Crystal  Symmetry  Functional  Remark  Highest phonon wavenumber at q = 0 (without LO–TO splitting) [cm⁻¹]
tetragonal GaLiO₄Zn₂  I4̄2m  SevenNet-l3i5 (machine-learned potential)  without LO-TO splitting  608